Relaxed structures from a DFT study of an O vacancy in amorphous In-Zn oxide (In:Zn = 2:1)

They can include metastable forms and reference structures, such as a clean host or a free molecule. Learned potentials proposed many of the starting structures, and made any amorphous part.

A periodic cell (In48O95Zn24, charge +2), relaxed in r2SCAN:
167
Lattice="13.0295 0 0 0 13.0295 0 0 0 13.0295" pbc="T T T"
O 0.182 2.307 0.19
O 9.401 2.688 0.176
O 6.68 6.054 0.196
In 8.861 6.402 0.211
O 0.444 11.805 0.195
O 10.946 5.411 0.259
In 7.678 1.586 0.683
O 0.389 6.626 0.723
In 2.162 2.246 0.78
Zn 1.819 5.274 0.755
O 3.239 6.697 0.81
O 10.156 7.997 0.77
O 4.251 1.941 1.037
In 5.986 7.983 0.955
O 5.383 10.057 1.011
In 12.327 10.339 1.092
In 12.464 0.551 1.246
O 8.589 10.518 1.24
Zn 2.137 11.838 1.155
Zn 4.764 0.041 1.311
In 10.645 3.684 1.496
In 6.853 4.427 1.513
In 1.723 8.227 1.515
O 6.727 12.767 1.519
In 11.635 6.823 1.793
O 1.554 0.58 1.945
O 8.81 5.026 1.944
O 2.306 3.982 2.052
O 7.657 7.845 2.25
O 11.609 11.89 2.187
O 12.686 8.731 2.307
O 2.308 10.195 2.332
O 11.535 2.053 2.422
O 6.792 2.459 2.403
Zn 9.227 9.011 2.401
Zn 4.772 2.743 2.72
O 5.291 4.717 2.83
In 3.786 6.21 2.777
In 4.429 10.211 2.925
O 11.382 5.017 3.045
O 4.984 7.965 2.953
O 4.156 12.325 2.972
In 7.688 11.723 3.186
O 9.017 0.418 3.306
O 2.002 7.17 3.344
O 10.329 7.585 3.429
Zn 2.657 0.392 3.587
Zn 10.482 11.858 3.67
In 9.312 5.707 3.881
O 3.416 2.168 3.997
Zn 2.354 3.772 3.979
O 6.295 10.349 4.011
O 9.265 10.386 3.997
In 6.797 8.253 4.11
In 10.582 1.69 4.195
Zn 1.787 10.628 4.19
In 7.483 1.748 4.265
O 9.031 3.172 4.432
In 12.006 8.492 4.364
O 3.583 5.361 4.746
O 7.329 6.18 4.711
O 1.551 12.441 4.832
In 12.181 4.686 4.986
In 5.63 4.92 5.02
O 3.7 10.253 4.988
O 0.543 9.567 5.146
O 6.957 12.886 5.059
O 11.308 12.944 5.051
O 5.98 2.896 5.249
In 1.785 6.495 5.306
O 12.714 6.723 5.318
Zn 5.282 11.687 5.431
O 1.231 4.345 5.464
Zn 0.049 0.341 5.625
Zn 4.414 1.817 5.618
O 11.532 2.869 5.686
O 10.261 5.537 5.763
Zn 9.229 9.754 5.891
O 7.607 8.495 6.087
O 11 8.985 6.166
O 4.199 0.056 6.277
In 9.591 3.55 6.488
Zn 2.425 12.487 6.622
O 1.198 1.476 6.727
In 3.284 9.234 6.698
In 7.668 6.41 6.919
O 9.386 1.087 7.019
O 7.754 4.338 6.969
In 12.867 10.112 7.029
Zn 10.66 12.574 6.951
O 5.54 5.664 7.094
In 11.294 7.006 7.137
O 2.382 7.375 7.073
O 9.214 11.212 7.216
In 7.616 12.821 7.152
In 2.037 3.395 7.262
O 4.024 2.718 7.396
Zn 6.509 9.417 7.387
O 1.934 10.628 7.381
O 5.982 11.296 7.369
O 12.543 12.175 7.392
In 6.047 3.487 7.764
O 6.455 1.408 7.915
O 4.823 8.551 7.882
O 12.697 5.612 8.01
O 9.351 6.923 8.042
Zn 4.444 0.832 8.143
O 12.663 8.383 8.212
In 4.077 6.629 8.339
O 10.187 3.728 8.435
In 0.598 0.736 8.622
O 2.71 5.02 8.564
Zn 9.98 1.78 8.719
O 2.595 12.986 8.724
Zn 1.097 6.75 8.792
In 12.153 3.842 8.914
O 1.111 2.971 9.195
O 7.288 9.564 9.173
Zn 2.154 10.967 9.243
O 11.856 1.631 9.308
In 9.092 10.694 9.347
O 7.751 12.467 9.335
In 5.782 11.451 9.541
O 6.326 3.389 9.845
O 6.673 6.625 9.794
O 10.826 11.825 9.921
O 5.044 0.398 10.048
In 8.829 6.975 10.012
In 6.971 1.39 10.09
O 2.829 7.27 10.075
O 9.984 8.789 10.17
In 12.02 8.891 10.16
O 0.664 10.193 10.25
O 3.691 10.964 10.331
O 9.075 1.884 10.408
In 2.619 3.97 10.421
O 0.065 7.194 10.708
In 6.385 8.526 10.725
O 0.875 0.281 10.755
In 3.111 0.127 10.945
O 11.669 3.893 11.011
Zn 1.661 8.487 11.07
In 6.524 4.962 11.201
In 9.564 0.002 11.265
In 12.547 1.921 11.33
O 8.763 5.294 11.328
In 12.54 11.743 11.281
Zn 9.658 3.524 11.375
O 6.011 10.553 11.444
O 4.356 4.799 11.455
O 8.753 11.093 11.536
O 3.05 2.196 11.622
Zn 3.666 6.601 11.855
O 8.084 8.031 11.937
O 7.517 0.391 12.037
O 1.466 4.74 11.951
In 12.601 5.591 11.96
O 4.912 8.1 12.101
O 11.653 9.914 12.19
O 11.37 0.365 12.274
In 4.035 10.175 12.315
Zn 4.711 2.923 12.372
In 9.591 9.471 12.424
O 6.564 3.28 12.739
O 2.174 9.228 12.73
O 3.588 12.251 12.887
In 7.148 11.397 12.973

A periodic cell (In48O95Zn24, charge +2), relaxed in HSE06:
167
Lattice="13.0295 0 0 0 13.0295 0 0 0 13.0295" pbc="T T T"
O 0.208 2.273 0.17
O 9.383 2.716 0.2
O 6.71 6.08 0.216
In 8.878 6.382 0.179
O 0.433 11.792 0.198
O 10.957 5.394 0.254
In 7.67 1.605 0.678
O 0.385 6.62 0.732
In 2.169 2.221 0.777
Zn 1.821 5.268 0.761
O 3.241 6.685 0.825
O 10.145 7.964 0.753
O 4.253 1.931 1.02
In 5.981 7.986 0.993
O 5.356 10.031 1.036
In 12.309 10.349 1.095
O 8.642 10.467 1.149
In 12.463 0.555 1.24
Zn 2.135 11.829 1.154
Zn 4.772 0.024 1.285
In 10.626 3.702 1.514
In 6.862 4.444 1.519
In 1.72 8.217 1.516
O 6.747 12.743 1.526
In 11.628 6.834 1.771
O 1.543 0.575 1.938
O 2.296 3.949 2.037
O 8.808 5.053 1.958
O 11.605 11.903 2.175
O 7.629 7.884 2.306
O 12.68 8.737 2.293
O 2.295 10.175 2.335
O 11.51 2.058 2.403
O 6.802 2.465 2.398
Zn 9.208 9.026 2.391
Zn 4.768 2.754 2.695
O 5.295 4.725 2.821
In 3.791 6.219 2.784
In 4.407 10.212 2.932
O 4.12 12.307 2.924
O 11.375 5.044 3.039
O 4.976 7.962 2.984
O 8.998 0.422 3.323
O 1.997 7.153 3.343
In 7.632 11.772 3.267
O 10.343 7.615 3.416
Zn 2.655 0.394 3.579
Zn 10.449 11.888 3.639
In 9.313 5.778 3.869
O 3.435 2.161 3.993
Zn 2.357 3.755 3.968
O 6.258 10.367 4.037
O 9.212 10.426 3.984
In 6.766 8.273 4.142
In 10.585 1.696 4.187
Zn 1.777 10.633 4.19
In 7.483 1.77 4.268
O 9.035 3.144 4.45
In 12.025 8.472 4.362
O 3.588 5.353 4.731
O 7.324 6.182 4.719
O 1.558 12.447 4.837
In 12.176 4.696 4.964
In 5.628 4.921 5.016
O 3.681 10.24 4.993
O 11.301 12.958 5.037
O 0.517 9.584 5.145
O 6.945 12.92 5.079
O 5.989 2.912 5.245
In 1.783 6.461 5.291
O 12.721 6.711 5.319
O 1.232 4.331 5.463
Zn 5.274 11.665 5.483
Zn 0.047 0.323 5.629
Zn 4.434 1.81 5.615
O 11.529 2.893 5.652
O 10.257 5.554 5.737
Zn 9.226 9.75 5.879
O 7.585 8.493 6.097
O 10.994 8.962 6.144
O 4.197 0.052 6.286
In 9.603 3.578 6.471
Zn 2.424 12.482 6.632
O 1.192 1.469 6.747
In 3.248 9.215 6.681
In 7.663 6.396 6.907
Zn 10.652 12.562 6.933
O 9.386 1.063 7.039
O 7.768 4.333 6.992
O 2.365 7.357 7.041
In 12.868 10.113 7.026
O 5.547 5.649 7.089
In 11.283 7.013 7.14
O 9.206 11.195 7.225
In 7.622 12.824 7.171
In 2.057 3.375 7.262
O 4.041 2.709 7.386
Zn 6.487 9.409 7.418
O 1.934 10.611 7.396
O 5.995 11.303 7.396
O 12.541 12.164 7.381
In 6.06 3.483 7.769
O 4.797 8.512 7.817
O 6.467 1.412 7.925
O 9.338 6.906 8.033
Zn 4.458 0.827 8.146
O 12.669 5.645 8.052
O 12.639 8.41 8.215
In 4.046 6.616 8.302
O 10.231 3.718 8.397
In 0.602 0.736 8.63
O 2.762 4.978 8.557
Zn 10.001 1.79 8.715
O 2.591 12.98 8.741
Zn 1.064 6.794 8.806
In 12.171 3.852 8.926
O 1.116 2.993 9.179
O 7.253 9.59 9.206
O 11.878 1.635 9.317
In 9.091 10.693 9.348
Zn 2.165 10.96 9.26
O 7.756 12.47 9.343
In 5.804 11.448 9.576
O 6.345 3.385 9.849
O 6.692 6.636 9.824
O 10.837 11.812 9.928
In 8.834 6.973 10.001
O 2.793 7.261 10.048
O 5.06 0.39 10.051
In 6.985 1.388 10.083
O 9.986 8.796 10.125
In 12.009 8.913 10.164
O 0.66 10.191 10.267
O 3.72 10.955 10.334
O 9.086 1.873 10.407
In 2.618 3.979 10.422
O 0.024 7.216 10.737
O 0.876 0.271 10.751
In 6.417 8.527 10.768
In 3.123 0.129 10.94
O 11.689 3.887 11.014
Zn 1.642 8.482 11.083
In 6.532 4.965 11.195
In 9.576 13.023 11.249
In 12.549 1.906 11.328
O 8.77 5.29 11.313
In 12.542 11.743 11.289
Zn 9.669 3.515 11.39
O 4.367 4.807 11.446
O 6.027 10.557 11.487
O 8.767 11.095 11.509
O 3.052 2.199 11.603
O 1.475 4.768 11.938
Zn 3.677 6.609 11.854
O 8.135 8.012 11.9
In 12.607 5.591 11.963
O 7.542 0.401 12.052
O 4.935 8.097 12.115
O 11.643 9.917 12.2
O 11.367 0.367 12.269
In 4.05 10.171 12.322
Zn 4.705 2.944 12.369
In 9.595 9.47 12.418
O 2.212 9.197 12.736
O 6.559 3.311 12.754
O 3.578 12.243 12.868
In 7.196 11.408 12.974

A periodic cell (In48O95Zn24, charge +2), relaxed in r2SCAN:
167
Lattice="13.0295 0 0 0 13.0295 0 0 0 13.0295" pbc="T T T"
O 0.12 2.29 0.245
O 11.047 5.361 0.237
In 9.045 6.252 0.163
O 0.444 11.787 0.205
O 9.476 2.716 0.267
O 6.906 6.135 0.354
O 0.461 6.694 0.628
In 7.753 1.603 0.767
In 2.145 2.261 0.756
Zn 1.848 5.299 0.825
O 10.221 7.925 0.795
O 3.268 6.675 0.86
O 8.146 9.752 0.978
O 4.265 1.93 1.057
In 6.465 8.249 1.114
O 5.4 10.217 1.094
In 12.346 10.3 1.066
Zn 2.154 11.867 1.122
Zn 4.831 0.039 1.34
In 12.431 0.526 1.275
In 1.812 8.261 1.492
In 10.788 3.664 1.594
In 6.97 4.462 1.618
O 6.86 12.729 1.6
In 11.755 6.799 1.791
O 1.558 0.58 1.939
O 2.326 3.946 2.055
O 8.968 5.014 2.078
O 11.439 11.83 2.06
O 12.811 8.747 2.296
O 2.342 10.257 2.318
O 6.807 2.467 2.475
Zn 9.301 8.988 2.46
O 11.506 1.958 2.551
Zn 4.756 2.805 2.703
In 3.941 6.33 2.794
O 7.862 7.677 2.771
O 5.358 4.747 2.892
O 11.805 4.985 2.916
O 5.119 8.086 2.946
In 4.442 10.289 2.96
O 4.246 12.415 3.046
O 8.996 0.435 3.439
O 2.125 7.277 3.361
O 10.526 7.647 3.421
In 7.575 11.861 3.452
Zn 2.686 0.444 3.574
Zn 10.454 11.94 3.646
In 9.078 6.12 3.874
O 9.203 10.448 3.916
O 3.443 2.216 4.033
Zn 2.341 3.803 3.969
O 6.251 10.415 4.18
Zn 1.804 10.693 4.165
In 12.175 8.535 4.349
In 10.553 1.714 4.37
In 7.438 1.82 4.387
In 6.696 8.335 4.369
O 8.995 3.143 4.577
O 3.59 5.417 4.723
O 1.569 12.488 4.826
In 12.183 4.736 4.943
O 7.163 6.256 4.975
O 3.68 10.321 4.996
In 5.57 4.919 5.132
O 11.336 12.919 5.074
O 0.713 9.541 5.217
O 6.891 12.97 5.189
In 1.817 6.503 5.284
O 12.764 6.753 5.318
O 5.949 2.923 5.425
O 1.256 4.359 5.488
Zn 5.218 11.719 5.55
Zn 0.062 0.352 5.647
O 10.23 5.66 5.592
Zn 4.345 1.862 5.697
O 11.508 2.986 5.78
Zn 9.268 9.794 5.86
O 11.065 9.073 6.09
O 7.681 8.572 6.217
O 4.167 0.103 6.362
In 9.566 3.801 6.507
In 3.201 9.207 6.621
Zn 2.404 12.496 6.65
O 1.197 1.476 6.765
O 9.415 1.003 7.042
In 11.23 7.059 7.037
Zn 10.692 12.53 7.006
O 7.714 4.423 7.124
O 2.314 7.366 7.12
In 12.905 10.116 7.057
O 5.399 5.573 7.245
In 7.445 6.482 7.174
O 9.222 11.182 7.246
In 7.644 12.824 7.248
In 1.999 3.427 7.308
Zn 6.503 9.493 7.446
O 1.967 10.644 7.426
O 12.581 12.167 7.415
O 3.974 2.744 7.519
O 5.98 11.356 7.464
O 4.866 8.454 7.569
In 6.035 3.465 7.848
O 12.538 5.538 7.863
O 6.467 1.396 8.01
O 9.347 6.884 7.996
Zn 4.448 0.833 8.225
O 12.643 8.342 8.165
In 4.034 6.68 8.425
O 10.137 3.735 8.464
Zn 0.943 6.65 8.576
In 0.619 0.738 8.667
Zn 9.948 1.797 8.691
O 2.523 5.159 8.684
O 2.614 12.985 8.796
In 12.125 3.793 8.881
O 1.113 2.973 9.232
O 7.299 9.553 9.228
O 11.846 1.617 9.311
Zn 2.236 10.962 9.282
In 9.14 10.639 9.37
O 7.817 12.441 9.433
In 5.819 11.451 9.631
O 6.768 6.589 9.721
O 6.307 3.354 9.937
O 10.859 11.789 9.913
In 8.956 6.873 9.979
O 5.076 0.389 10.125
O 10.105 8.748 10.106
In 6.992 1.38 10.174
In 12.149 8.816 10.168
O 3.396 7.451 10.29
O 0.734 10.156 10.25
O 9.104 1.863 10.431
O 3.758 10.946 10.383
In 2.647 3.996 10.48
O 0.292 7.099 10.574
O 0.882 0.279 10.799
In 6.468 8.45 10.781
In 3.136 0.129 10.998
O 11.715 3.89 10.989
Zn 1.863 8.404 11.008
In 6.61 4.938 11.241
In 9.588 13.001 11.244
O 8.817 5.183 11.296
In 12.561 11.708 11.276
In 12.55 1.91 11.351
Zn 9.735 3.45 11.429
O 4.439 4.801 11.536
O 6.091 10.513 11.483
O 3.086 2.206 11.651
O 8.863 11.074 11.665
O 8.265 7.841 11.784
In 12.703 5.559 11.932
Zn 3.967 6.646 12.045
O 7.558 0.397 12.119
O 1.491 4.591 12.068
O 11.712 9.825 12.167
O 11.381 0.337 12.269
Zn 4.761 2.948 12.44
O 5.219 8.117 12.378
In 9.644 9.322 12.354
In 4.137 10.149 12.375
O 2.284 9.194 12.693
O 6.628 3.325 12.836
O 3.639 12.26 12.915
In 7.192 11.387 13.017

A periodic cell (In48O95Zn24, charge +2), relaxed in HSE06:
167
Lattice="13.0295 0 0 0 13.0295 0 0 0 13.0295" pbc="T T T"
O 0.165 2.25 0.216
O 11.032 5.37 0.23
In 9.037 6.267 0.152
O 0.436 11.78 0.203
O 9.449 2.739 0.279
O 6.924 6.177 0.394
O 0.453 6.683 0.641
In 7.729 1.627 0.75
In 2.159 2.228 0.767
Zn 1.849 5.287 0.823
O 10.207 7.929 0.79
O 3.266 6.662 0.873
O 4.272 1.926 1.045
O 8.125 9.741 0.963
In 6.459 8.263 1.124
O 5.382 10.212 1.098
In 12.345 10.307 1.07
Zn 2.147 11.853 1.125
Zn 4.827 0.024 1.331
In 12.434 0.531 1.265
In 1.808 8.248 1.5
In 10.746 3.691 1.602
In 6.967 4.485 1.618
O 6.867 12.723 1.594
In 11.743 6.811 1.774
O 1.552 0.567 1.946
O 2.308 3.916 2.043
O 8.955 5.032 2.09
O 11.458 11.84 2.059
O 12.807 8.752 2.287
O 2.348 10.24 2.327
O 11.484 1.974 2.508
O 6.821 2.478 2.466
Zn 9.292 9.002 2.458
Zn 4.763 2.807 2.692
In 3.951 6.345 2.797
O 7.864 7.703 2.799
O 5.355 4.753 2.88
O 11.785 5.002 2.904
O 5.129 8.088 2.953
In 4.439 10.291 2.963
O 4.231 12.4 3.031
O 8.992 0.43 3.44
O 2.133 7.269 3.366
O 10.536 7.652 3.406
In 7.574 11.869 3.456
Zn 2.687 0.439 3.579
Zn 10.451 11.955 3.634
In 9.081 6.153 3.865
O 9.198 10.462 3.915
O 3.458 2.21 4.03
Zn 2.353 3.794 3.961
O 6.251 10.422 4.17
Zn 1.817 10.68 4.181
In 10.566 1.719 4.335
In 12.173 8.512 4.349
In 7.444 1.815 4.374
In 6.691 8.348 4.371
O 9.003 3.107 4.587
O 3.604 5.421 4.712
O 1.588 12.481 4.845
In 12.186 4.75 4.916
O 7.158 6.249 4.956
O 3.69 10.284 5.009
In 5.57 4.916 5.125
O 11.336 12.943 5.063
O 0.659 9.571 5.2
O 6.905 12.975 5.192
In 1.828 6.488 5.277
O 12.777 6.742 5.317
O 5.962 2.93 5.404
O 1.267 4.359 5.487
O 10.222 5.67 5.579
Zn 5.233 11.709 5.566
Zn 0.072 0.33 5.652
Zn 4.367 1.855 5.691
O 11.513 3.007 5.723
Zn 9.267 9.781 5.866
O 11.053 9.031 6.085
O 7.656 8.558 6.217
O 4.178 0.097 6.365
In 9.587 3.799 6.484
In 3.218 9.202 6.649
Zn 2.418 12.483 6.666
O 1.187 1.481 6.781
In 11.225 7.053 7.046
Zn 10.687 12.518 6.987
O 9.412 0.972 7.074
O 7.734 4.406 7.113
In 7.476 6.454 7.123
O 2.327 7.361 7.096
In 12.911 10.106 7.052
O 5.428 5.579 7.246
In 2.011 3.418 7.305
O 9.219 11.163 7.259
In 7.646 12.817 7.257
O 1.971 10.619 7.437
O 12.579 12.147 7.409
O 3.988 2.753 7.499
Zn 6.505 9.472 7.486
O 5.994 11.345 7.483
O 4.853 8.454 7.615
In 6.058 3.458 7.838
O 12.518 5.556 7.897
O 6.475 1.394 8.006
O 9.335 6.875 8.002
Zn 4.452 0.841 8.22
O 12.634 8.356 8.167
O 10.172 3.714 8.423
In 4.038 6.669 8.427
Zn 0.944 6.656 8.571
In 0.622 0.743 8.666
Zn 9.968 1.794 8.701
O 2.54 5.149 8.674
O 2.607 12.984 8.797
In 12.134 3.802 8.9
O 1.117 2.993 9.216
O 11.87 1.624 9.32
O 7.307 9.552 9.26
Zn 2.218 10.963 9.3
In 9.137 10.652 9.381
O 7.804 12.433 9.439
In 5.815 11.455 9.643
O 6.754 6.595 9.776
O 6.333 3.344 9.919
O 10.842 11.794 9.942
In 8.929 6.891 9.975
O 5.077 0.39 10.117
O 10.105 8.76 10.1
In 7 1.37 10.159
In 12.139 8.824 10.166
O 3.362 7.421 10.284
O 0.711 10.159 10.265
O 9.107 1.855 10.436
O 3.758 10.954 10.388
In 2.636 4.006 10.479
O 0.255 7.11 10.59
O 0.878 0.262 10.784
In 6.481 8.46 10.811
In 3.14 0.134 10.992
O 11.724 3.882 10.999
Zn 1.844 8.378 11.034
In 6.61 4.926 11.215
In 12.557 1.895 11.347
O 8.809 5.199 11.292
In 12.552 11.709 11.283
In 9.587 13.007 11.262
Zn 9.728 3.457 11.438
O 4.444 4.798 11.516
O 6.086 10.526 11.494
O 3.078 2.209 11.637
O 8.866 11.091 11.693
O 8.284 7.851 11.775
In 12.695 5.562 11.94
O 1.488 4.629 12.045
Zn 3.973 6.649 12.047
O 7.554 0.413 12.121
O 11.696 9.835 12.183
O 11.38 0.346 12.271
Zn 4.746 2.969 12.437
O 5.219 8.129 12.381
In 9.642 9.33 12.353
In 4.133 10.154 12.376
O 2.302 9.173 12.707
O 6.616 3.366 12.842
O 3.623 12.258 12.903
In 7.194 11.39 13.018

A periodic cell (In48O95Zn24, charge +2), relaxed in r2SCAN:
167
Lattice="13.0295 0 0 0 13.0295 0 0 0 13.0295" pbc="T T T"
O 0.379 11.772 0.148
O 12.925 2.507 0.249
O 11.098 5.297 0.289
O 6.305 6.348 0.445
In 2.052 2.395 0.557
O 9.464 2.636 0.578
O 0.362 6.777 0.603
Zn 1.725 5.376 0.796
O 10.195 8.144 0.776
O 4.228 1.954 0.91
O 3.205 6.701 0.936
In 12.196 10.261 0.956
Zn 2.154 11.848 1.027
Zn 4.742 0.053 1.129
In 6.784 8.331 1.086
O 5.018 9.457 1.097
In 12.439 0.476 1.183
In 8.015 1.269 1.244
In 11.235 3.527 1.378
In 6.894 4.539 1.441
In 1.708 8.276 1.39
O 7.939 10.168 1.523
O 6.617 12.617 1.573
O 1.53 0.675 1.671
O 8.752 5.359 1.835
In 11.673 6.813 1.796
O 2.242 3.954 1.935
O 11.366 11.83 1.975
O 2.213 10.184 2.19
O 12.706 8.803 2.294
O 6.737 2.513 2.401
Zn 9.323 9.028 2.478
O 11.656 1.874 2.574
Zn 4.702 2.844 2.555
O 3.914 12.249 2.644
O 5.301 4.776 2.812
O 11.752 4.951 2.883
In 3.865 6.413 2.866
O 7.747 7.822 2.92
In 4.323 10.158 2.965
O 8.865 0.447 3.088
Zn 2.583 0.469 3.346
O 1.912 7.181 3.293
In 7.556 11.622 3.263
O 10.472 7.621 3.413
Zn 10.444 11.935 3.587
Zn 2.279 3.771 3.822
In 8.978 6.138 3.801
O 4.698 8.069 3.797
O 3.416 2.167 3.903
Zn 1.573 10.668 3.938
O 9.258 10.464 4.001
In 10.504 1.778 4.24
O 6.132 10.411 4.208
In 7.329 1.774 4.301
In 12.116 8.547 4.349
O 8.898 3.066 4.558
In 6.583 8.306 4.586
O 1.399 12.52 4.562
O 3.47 5.259 4.655
In 12.041 4.763 4.907
O 3.469 10.532 4.945
In 5.514 4.938 5.002
O 11.154 12.996 5.029
O 7.197 6.181 5.062
O 6.984 12.914 5.096
In 1.724 6.407 5.217
O 0.642 9.595 5.191
O 1.128 4.256 5.348
O 12.681 6.748 5.304
O 5.938 2.933 5.397
Zn 4.352 1.789 5.546
Zn 12.99 0.284 5.566
O 10.103 5.621 5.567
Zn 5.33 11.688 5.563
O 11.419 2.989 5.759
Zn 9.277 9.827 5.901
O 11.049 9.076 6.127
Zn 2.506 12.095 6.147
O 4.119 0.043 6.24
O 7.769 8.524 6.319
In 3.169 9.1 6.367
In 9.501 3.704 6.5
O 1.002 1.357 6.794
In 1.969 3.148 6.954
O 2.439 7.236 6.989
Zn 10.598 12.685 6.984
O 5.377 5.413 7.088
In 11.223 7.118 7.058
In 12.933 10.144 7.115
O 9.354 1.182 7.194
O 9.165 11.311 7.192
In 7.615 12.864 7.223
O 3.913 2.649 7.341
In 7.601 6.407 7.272
O 4.936 8.477 7.276
O 2.038 10.591 7.335
O 12.469 12.174 7.275
O 7.793 4.333 7.445
O 6.008 11.38 7.442
Zn 6.567 9.528 7.47
In 5.958 3.381 7.682
O 6.31 1.313 7.938
O 12.609 5.682 7.861
Zn 4.323 0.706 8.143
O 12.776 8.336 8.099
O 9.473 6.74 8.184
In 4.387 6.758 8.305
O 10.304 3.875 8.454
Zn 1.061 6.804 8.536
In 0.535 0.424 8.635
In 12.41 3.838 8.688
Zn 10.033 1.914 8.852
O 1.481 3.603 8.921
O 2.603 12.975 8.912
O 12.021 1.806 9.189
Zn 2.303 10.924 9.236
O 7.264 9.676 9.279
In 9.181 10.826 9.307
O 6.383 6.607 9.417
O 7.734 12.474 9.499
O 2.834 6.288 9.579
O 0.414 10.724 9.699
In 5.8 11.36 9.682
O 6.014 3.269 9.81
In 9.981 5.504 9.784
O 10.318 9.192 9.764
O 10.746 12.269 9.813
In 6.864 1.351 10.077
In 12.364 8.896 10.108
O 3.889 10.531 10.119
O 5.025 0.302 10.17
O 8.915 1.969 10.442
In 2.663 4.302 10.525
O 0.575 7.278 10.533
O 11.797 4.171 10.717
In 6.531 8.372 10.697
O 0.787 0.53 10.825
In 6.445 4.973 10.869
In 3.027 0.306 10.983
Zn 2.446 7.686 11.089
O 10.717 6.903 11.204
In 12.458 11.871 11.205
In 9.511 0.047 11.307
In 12.387 2.138 11.306
O 8.542 5.055 11.285
O 4.569 7.971 11.353
O 3.013 2.36 11.59
O 4.441 4.815 11.613
O 6.089 10.424 11.652
O 9.031 10.997 11.739
In 12.579 5.857 11.8
In 9.852 9.043 11.839
Zn 8.684 3.181 11.961
O 1.347 4.697 12.044
O 11.82 9.885 11.995
O 7.972 8.032 12.208
In 4.048 10.006 12.225
O 7.707 0.44 12.328
O 11.339 0.492 12.259
Zn 4.824 2.954 12.361
O 2.198 9.026 12.47
O 6.719 3.479 12.611
Zn 4.549 6.512 12.636
O 3.567 12.163 12.694
In 9.258 6.311 12.921
In 7.35 11.4 12.948

A periodic cell (In48O95Zn24, charge +2), relaxed in r2SCAN:
167
Lattice="13.0295 0 0 0 13.0295 0 0 0 13.0295" pbc="T T T"
O 0.295 11.747 0.142
O 12.912 2.515 0.248
O 11.082 5.331 0.303
In 2.035 2.399 0.573
O 9.446 2.649 0.583
O 6.23 6.394 0.579
O 0.368 6.805 0.618
Zn 1.72 5.392 0.772
O 10.266 8.237 0.788
O 4.211 1.954 0.909
O 3.181 6.722 0.906
In 12.079 10.218 0.941
Zn 2.072 11.833 0.933
O 5.086 9.73 1.008
Zn 4.722 0.044 1.145
In 12.402 0.463 1.174
In 8.009 1.252 1.231
In 6.627 8.328 1.325
In 11.225 3.54 1.375
In 1.722 8.325 1.391
In 6.897 4.545 1.458
O 1.516 0.648 1.647
O 7.892 10.145 1.582
O 6.621 12.616 1.582
O 8.749 5.387 1.844
In 11.691 6.826 1.811
O 2.218 3.98 1.931
O 11.303 11.824 1.954
O 2.253 10.257 2.157
O 12.755 8.846 2.312
O 6.744 2.505 2.391
Zn 9.346 9.054 2.476
O 11.648 1.876 2.561
Zn 4.719 2.801 2.567
O 5.299 4.731 2.829
In 3.908 6.399 2.808
O 4.035 12.341 2.775
O 11.774 4.947 2.884
In 4.347 10.236 2.921
O 7.855 7.839 3.009
O 8.863 0.462 3.095
Zn 2.572 0.46 3.324
O 2.066 7.354 3.349
O 5.046 8.08 3.253
In 7.552 11.621 3.281
O 10.519 7.625 3.415
Zn 10.435 11.96 3.591
Zn 2.296 3.793 3.818
In 8.994 6.161 3.824
O 3.394 2.175 3.901
Zn 1.576 10.642 3.918
O 9.269 10.48 4.015
In 10.506 1.805 4.235
In 7.341 1.772 4.293
O 6.131 10.404 4.251
In 12.126 8.576 4.359
O 1.388 12.511 4.541
O 8.895 3.085 4.562
O 3.492 5.322 4.63
In 6.598 8.309 4.621
In 12.058 4.777 4.913
O 3.457 10.448 4.905
In 5.519 4.912 5.01
O 11.153 13.022 5.024
O 7.173 6.187 5.09
O 6.988 12.918 5.101
In 1.745 6.439 5.201
O 0.633 9.629 5.215
O 1.154 4.281 5.344
O 12.709 6.762 5.281
O 5.931 2.903 5.392
Zn 4.339 1.764 5.532
Zn 12.992 0.287 5.558
O 10.114 5.637 5.578
Zn 5.328 11.691 5.555
O 11.421 3.008 5.759
Zn 9.28 9.838 5.904
O 11.047 9.081 6.139
Zn 2.49 12.097 6.113
O 4.109 0.019 6.239
O 7.796 8.52 6.341
In 3.116 9.126 6.415
In 9.498 3.71 6.508
O 0.99 1.369 6.789
In 1.964 3.156 6.952
O 2.428 7.243 7.005
Zn 10.585 12.715 6.972
O 5.325 5.357 7.095
In 11.219 7.124 7.06
O 4.963 8.416 7.115
In 12.906 10.166 7.139
O 9.341 1.207 7.198
O 9.165 11.332 7.182
In 7.608 12.871 7.22
O 3.9 2.621 7.328
In 7.606 6.412 7.296
O 2.019 10.634 7.34
O 12.45 12.197 7.277
O 7.776 4.334 7.439
O 6.004 11.363 7.432
Zn 6.554 9.51 7.466
In 5.949 3.356 7.681
O 12.61 5.684 7.841
O 6.293 1.296 7.949
Zn 4.301 0.702 8.142
O 12.772 8.341 8.099
O 9.482 6.731 8.197
In 4.381 6.758 8.271
O 10.292 3.881 8.464
Zn 1.052 6.807 8.54
In 0.518 0.445 8.634
In 12.398 3.851 8.692
Zn 10.01 1.922 8.87
O 1.474 3.619 8.918
O 2.579 12.995 8.925
O 12.005 1.82 9.195
O 7.262 9.651 9.263
In 9.161 10.828 9.288
Zn 2.27 10.955 9.252
O 6.376 6.623 9.391
O 7.722 12.469 9.487
O 2.84 6.311 9.576
In 5.786 11.358 9.648
O 10.291 9.196 9.747
O 0.382 10.733 9.679
O 6.002 3.251 9.811
In 9.98 5.508 9.806
O 10.709 12.273 9.826
In 6.844 1.331 10.106
In 12.338 8.891 10.105
O 3.876 10.489 10.056
O 4.997 0.293 10.165
O 8.896 1.97 10.459
In 2.654 4.327 10.521
O 0.571 7.288 10.533
O 11.778 4.194 10.722
In 6.548 8.382 10.733
O 0.762 0.536 10.833
In 6.441 4.969 10.826
In 3.006 0.355 10.985
Zn 2.445 7.704 11.088
O 10.713 6.928 11.212
In 12.419 11.876 11.193
In 9.468 0.033 11.327
In 12.359 2.146 11.31
O 8.527 5.077 11.296
O 4.577 7.981 11.358
O 2.996 2.395 11.6
O 4.445 4.833 11.599
O 6.086 10.446 11.579
In 12.566 5.882 11.809
In 9.815 9.053 11.823
O 8.995 11 11.789
Zn 8.665 3.198 11.966
O 1.329 4.721 12.029
O 11.79 9.89 11.957
In 4.045 10.039 12.173
O 7.647 0.431 12.316
O 11.304 0.509 12.258
O 7.966 8.018 12.255
Zn 4.811 2.982 12.379
O 2.201 9.056 12.459
O 6.703 3.523 12.615
Zn 4.556 6.519 12.626
O 3.536 12.191 12.687
In 9.24 6.356 12.947
In 7.284 11.344 12.985
